Calculated properties

YSc₂N₃ (yttrium scandium nitride) (space group P3̄m1, #164), neutral H interstitial (Hᵢ), 24 atoms per supercell, pure elements as reference by LDA (remark: doubtful: it includes the strain energy of another functional's geometry) => energy of formation 0.24 eV
Mn3Ir (space group P63/mmc), neutral Mn-on-Ir antisite, 24-atom cell, Ir-rich by LDA (remark: doubtful: the run may have ended in a false, metastable or unconverged electronic or spin state) => energy of formation 1.28 eV
WMoSeTe₃ (space group P3m1, #156), neutral vacancy on the Te sublattice (VTe) (site 2 of 3), 24 atoms per supercell, pure elements as reference by rev-vdW-DF2 => energy of formation 2.63 eV
SrLaGaO₄ (strontium lanthanum gallium oxide) (space group I4mm, #107), neutral vacancy on the O sublattice (VO) (next to 2 Ga), 35 atoms per supercell, pure elements as reference by MACE-MPA-0 (machine-learned potential) => energy of formation 5.00 eV
Rb2S (space group Pnma), neutral H interstitial, 24-atom cell, S-rich by r2SCAN+D4 (remark: doubtful: it includes the strain energy of another functional's geometry) => energy of formation 2.06 eV
SiGe (space group P3m1, #156), neutral vacancy on the Ge sublattice (VGe) (site 1 of 6), supercell of 36 atoms, under silicon-rich conditions by SCAN (remark: doubtful: it includes the strain energy of another functional's geometry) => energy of formation 4.07 eV
marcasite-type RuSb₂ (space group Pnnm, #58), neutral Sb self-interstitial (Sbᵢ), supercell of 24 atoms, under antimony-rich conditions by GGA-PBE => energy of formation 4.55 eV
WMo₃S₃Se₅ (space group P3m1, #156), neutral vacancy on the S sublattice (VS) (site 3 of 3), 36 atoms per supercell, pure elements as reference by PET-MAD-S 1.6+D3(BJ) (machine-learned potential) => energy of formation 3.34 eV